Computed values

With HSE06 hybrid DFT, we obtain for Ba8Sb4OF2 [I4/mmm] a calculated band-gap energy of 1.1 eV.
Calculations on Al₂Au₂Sr [P4/nmm, no. 129] with r2SCAN meta-GGA yield an imaginary dielectric function ε2 (interband only) at 0.5 eV of 100, an imaginary dielectric function ε2 (interband only) at 0.75 eV of 64, an imaginary dielectric function ε2 (interband only) at 1 eV of 38, an imaginary dielectric function ε2 (interband only) at 1.25 eV of 28, an imaginary dielectric function ε2 (interband only) at 1.5 eV of 21 and an imaginary dielectric function ε2 (interband only) at 2 eV of 15.
With r²SCAN shifted to the HSE06 gap, we obtain for CuNa₆Cl₈ [I4/mmm, no. 139] a calculated E_onset − Eg of 0.55 eV, a photon energy at which the direct absorption coefficient reaches 10 μm⁻¹ of 3.82 eV, a direct contribution to the absorption coefficient at 589 nm of 0.00 per μm and an ideal solar cell efficiency for a 0.5 μm thick absorber with direct absorption only of 2.4 %.
With r2SCAN meta-GGA, we obtain for Ti₄SiC₂ [Cmcm, no. 63] a Ti 3d projected DOS at the Fermi level (states/eV per Ti atom) of 0.65, a Si 3p projected DOS at the Fermi level (states/eV per Si atom) of 0.12 and a C 2p projected DOS at the Fermi level (states/eV per C atom) of 0.067.
With r2SCAN meta-GGA, we obtain for Zn₂AuCaSi [I4mm, no. 107] an average QTAIM charge of Ca of 1.44 e, an average QTAIM charge of Au of -1.28 e, an average QTAIM charge of Zn of 0.18 e and an average QTAIM charge of Si of -0.53 e.
With r²SCAN shifted to the HSE06 gap, we obtain for UP2O8Cl [C2/m] a refractive index at 589 nm at 11° to the c axis of 1.71, a refractive index for 589 nm light polarised parallel to the b-axis of 1.75 and a refractive index at 589 nm in a direction 28° from the a axis of 2.00.
With r2SCAN meta-GGA, we obtain for SnGa₂Au₅La [P4/mmm, no. 123] a main component Vzz of the EFG tensor at La of -1.88 ×10²¹ V/m², a lanthanum electric field gradient (EFG) asymmetry parameter of 0.00, a La quadrupolar coupling magnitude of 9.39 MHz, a highest NQR transition frequency for La of 2.01 MHz, a main component Vzz of the EFG tensor at Ga of 1.51 ×10²¹ V/m² and a gallium electric field gradient (EFG) asymmetry parameter of 0.00.
With r²SCAN+rVV10, we obtain for Ba2GeTe2S2 [P21/m] an average QTAIM charge of Ba of 1.47 e, an average QTAIM charge of Ge of 0.90 e, an average QTAIM charge of Te of -0.82 e and an average QTAIM charge of S of -1.10 e.
Calculations on InBaF₅ [C2/c, no. 15] with HSE06 hybrid DFT yield a calculated minimum direct energy gap of 7.26 eV and a calculated Eg (with SOC) of 7.25 eV.
With r2SCAN meta-GGA, we obtain for Ga₂PdIrCa [P4/nmm, no. 129] a mean Ca Bader volume of 13.5 Å3, a mean Ir Bader volume of 26.9 Å3, a mean Pd Bader volume of 21.4 Å3 and a mean Ga Bader volume of 15.0 Å3.
With r2SCAN meta-GGA, we obtain for β-HfNi3 [P63/mmc] a n(Hf 5d) per atom summed over filled states of 3.2, an EF-referenced center of mass of the occupied Hf 5d partial DOS of -3.36 eV, a n(Ni 3d) per atom summed over filled states of 8.8 and an EF-referenced center of mass of the occupied Ni 3d partial DOS of -2.29 eV.
With r2SCAN meta-GGA, we obtain for SnRuLa [Pnma, no. 62] a real relative permittivity (n² − k²) at 633 nm of 3.0 and an absorptive part ε2 of the complex permittivity for 633 nm light of 15.